Calculated properties

r²SCAN gives substitutional As on the O site (site 6 of 7) in Zn2SeMoO7 (space group #4) (site fraction 1/28) a substitution energy of 5.51 eV.
r²SCAN gives substitutional Y on the Ca site in CaScNi2Al4 (space group #38) (site fraction 1/4) a substitution energy of -0.92 eV.
PET-OMat-S+D3(BJ) (machine-learned potential) gives substitutional Se on the S site (site 3 of 4) in WSnS4 (space group #164) (site fraction 1/24) a substitution energy of 0.38 eV.
r2SCAN+SOC gives substitutional Bi on the Ti site (next to 2 C and 4 N) in TiHfCN (space group #25) (site fraction 1/8) (remark: doubtful: it includes the strain energy of another functional's geometry) a substitution energy of 7.86 eV.
rev-vdW-DF2 gives P substituting for S (site 2 of 3) in SnPtS3Te (space group P3m1) (1 in 12) a substitution energy of 0.58 eV.
r2SCAN+D3(BJ)-ATM+SOC gives substitutional Bi on the Sb site in MgCuSb (space group #62) (site fraction 1/16) (remark: doubtful: it includes the strain energy of another functional's geometry) a substitution energy of 0.69 eV.
r2SCAN+D3(BJ) gives substitutional Ga on the vanadium site (site 2 of 2) in TaV2SnS8 (space group #10) (site fraction 1/4) a substitution energy of 1.70 eV.
r²SCAN predicts that substitutional Se on the Br site in Cs2SnBr2Cl4 (space group #139) (site fraction 1/8) has a substitution energy of 2.54 eV.
PET-OMat-S (machine-learned potential) gives substitutional Ga on the Cd site in H2Cd2SO6 (space group #15) (site fraction 1/8) a substitution energy of -0.31 eV.
WC gives K substituting for La (next to 8 Ge and 4 Pt) in La2PtGe3 (space group Pmm2) (1 in 8) (remark: doubtful: it includes the strain energy of another functional's geometry) a substitution energy of 2.46 eV.
r²SCAN gives S substituting for O in SrBi2O6 (space group P-31m) (1 in 18) a substitution energy of 1.98 eV.
PET-OMAD-S (machine-learned potential) gives Hg substituting for Al (site 6 of 6) in Ga2Al6N7P (space group P3m1) (1 in 18) a substitution energy of 4.82 eV.
GAM predicts that substitutional Ca on the Mg site (next to 1 Bi, 1 In and 10 Mg) in Mg14InBi (space group #187) (site fraction 1/42) has a substitution energy of -0.12 eV.
r²SCAN predicts that substitutional Se on the Sb site (next to 4 In and 2 Sb) in In2Ga3Sb5 (space group #22) (site fraction 1/15) has a substitution energy of -0.78 eV.
PET-MAD-S 1.6 (machine-learned potential) predicts that Al substituting for Ge in ZnGeSn2O6 (space group R3) (1 in 4) has a substitution energy of -5.61 eV.
GGA-PBEsol gives substitutional Hg on the Cd site (next to 2 S and 2 Se) in Cd5ZnS4Se2 (space group #25) (site fraction 1/20) a substitution energy of 0.82 eV.
HSE predicts that N substituting for O (4-fold site) in PtAgBi2O6 (space group R3) (1 in 18) (remark: doubtful: it includes the strain energy of another functional's geometry) has a substitution energy of 3.12 eV.
vdW-DF gives Ba substituting for La in La2ScIr4Ga3 (space group C222) (1 in 6) (remark: doubtful: it includes the strain energy of another functional's geometry) a substitution energy of 0.95 eV.
r²SCAN gives substitutional Si on the Ge site in Ca2PtGe3 (space group #191) (site fraction 1/12) a substitution energy of -0.07 eV.
r2SCAN+rVV10 gives substitutional Si on the Al site (next to 6 Al and 4 Ni) in CaNi5Al7 (space group #5) (site fraction 1/14) a substitution energy of -0.13 eV.
HSE gives substitutional Co on the Cd site in CdIn2O4 (space group #141) (site fraction 1/4) a substitution energy of -0.48 eV.
GGA-PBEsol gives substitutional Hf on the Zr site (next to 4 Mg and 8 Zr) in MgZr4Zn (space group #123) (site fraction 1/16) a substitution energy of 0.09 eV.
PET-OMat-S (machine-learned potential) gives substitutional Ge on the Al site (10-fold site) in PdAl2 (space group #62) (site fraction 1/16) a substitution energy of 0.70 eV.
GGA-PBEsol gives substitutional Sn on the In site in Ti2InN (space group #166) (site fraction 1/7) a substitution energy of 0.01 eV.